DFT results

Compound	System	Method	Remark	Ground-state intrinsic atomic orbital (IAO) charge on the fluorine atom [e]
amorphous InGaZnO$_{4}$ with an amorphous Al$_{2}$O$_{3}$ overlayer	added F atom (bonded to 2 Al at 1.82 to 1.88 Å with an angle of 166°; 2.9 Å into the amorphous Al2O3 from the interface) at an O vacancy with added 2 F (charge 0; 2.3 Å into the amorphous Al2O3 from the interface) in a stack	DFT-HSE06	one small model of the interface	-0.50
(001)-oriented monoclinic HfO$_{2}$ on amorphous SiO$_{2}$	added F atom (bonded to 2 Hf at 2.06 to 2.08 Å with an angle of 149°; 0.8 Å into the monoclinic HfO2 from the interface) at an O vacancy with added 2 F (charge -2; 0.2 Å into the amorphous SiO2 from the interface) in a stack	DFT-HSE06	one small model of the interface; atoms move off their sites	-0.46